Computed values

r²SCAN + T-matrix and Boltzmann transport predicts that C on O's site in α-Al2O3 (space group R-3c) (neutral, 2 unpaired electrons, 1e20 defects/cm³, averaged over directions) (remark: this method missed its lab check; leaves out scattering by the defect's spin or reorientation) has a lattice thermal conductivity at 300 K (free paths limited by boundaries to 20 nm) of 12.5 W/(m K), a lattice thermal conductivity at 300 K (free paths limited by boundaries to 100 nm) of 21.0 W/(m K) and a lattice thermal conductivity at 300 K (free paths limited by boundaries to 1000 nm) of 31.2 W/(m K).

r²SCAN predicts that Si on Ga's site near the interface of amorphous Al2O3 on amorphous InGaZnO4 (0.3 Å into the amorphous InGaZnO4 from interface 2, at a site bonded to 5 O, Fermi level at the VBM of amorphous InGaZnO4, against Si and α-Ga) (remark: one site in one model; not checked against measurements) has a formation energy (charge +1) of -3.86 eV.

r²SCAN molecular dynamics predicts that the recoil ejection of Al from the surface of aluminum (100) (clean starting surface, added fluorine coverage 0.8 nm⁻²) (Al kicked along the outward surface normal with 4.996 eV, bonded by 8 Al-Al and 1 Al-F bonds, 1.16 Å beneath the topmost atom, 1.27 nm² supercell, T = 0 K, single trajectory) has a greatest force pulling the Al back of 2.34 eV/Å, a rise of the Al at the greatest force of 0.52 Å, an angle of its flight from the normal (as the Al comes clear) of 37 degrees, a kinetic energy of its lateral motion (as the Al comes clear) of 0.27 eV, a kinetic energy of the slab (as the Al comes clear) of 0.23 eV and a largest displacement in the slab (as the Al comes clear) of 1.90 Å.

PBEsol ΔSCF on r²SCAN+rVV10 geometries gives a C atom (in C4F5; bonded to F and 2 C, and to O of the surface) of reacted hexafluorobutadiene (split into F (on Ga) and C4F5 (on Ga and O)) on bare β-Ga2O3 (010) surface (at a coverage of 0.73/nm²) (remark: its lab check passed, but had no case like this; the surface is metastable, as it has a lower form; other products may be lower) a core-level C 1s binding energy (from the vacuum level of the adsorbate-free surface, calibrated to one measured line) of 294.23 eV.